Crystal; Space group; Method; Result
triclinic manganese vanadium sulfide Mn2VS4; #2; DFT (r2SCAN); "average vibrational frequency of the manganese atoms 179 cm-1; average vibrational frequency of the vanadium atoms 193 cm-1; average vibrational frequency of the sulfur atoms 250 cm-1"
orthorhombic ruthenium germanide Ru2Ge3; #60; DFT (r2SCAN); "average vibrational frequency of the ruthenium atoms 203 cm-1; average vibrational frequency of the germanium atoms 187 cm-1"
Sc2Se3; Immm; DFT (r2SCAN); "average vibrational frequency of the scandium atoms 195 cm-1; average vibrational frequency of the selenium atoms 139 cm-1"
monoclinic Ag2HgSiSeS3; #8; DFT (r2SCAN); "average vibrational frequency of the silver atoms 67 cm-1; average vibrational frequency of the mercury atoms 53 cm-1; average vibrational frequency of the silicon atoms 367 cm-1; average vibrational frequency of the selenium atoms 149 cm-1; average vibrational frequency of the sulfur atoms 253 cm-1"
monoclinic scandium gallium nitride ScGa7N8; #8; DFT (r2SCAN); "average vibrational frequency of the scandium atoms 312 cm-1; average vibrational frequency of the gallium atoms 236 cm-1; average vibrational frequency of the nitrogen atoms 578 cm-1"
trigonal magnesium tantalum oxide Mg3Ta6O11; #164; DFT (r2SCAN); "average vibrational frequency of the magnesium atoms 338 cm-1; average vibrational frequency of the tantalum atoms 188 cm-1; average vibrational frequency of the oxygen atoms 454 cm-1"
triclinic lanthanum aluminum chromium selenide La3AlCrSe7; #1; r2SCAN+rVV10; "average vibrational frequency of the lanthanum atoms 103 cm-1; average vibrational frequency of the aluminum atoms 321 cm-1; average vibrational frequency of the chromium atoms 163 cm-1; average vibrational frequency of the selenium atoms 136 cm-1"
monoclinic ZnSeO3; #14; DFT (r2SCAN); "average vibrational frequency of the zinc atoms 173 cm-1; average vibrational frequency of the selenium atoms 257 cm-1; average vibrational frequency of the oxygen atoms 436 cm-1"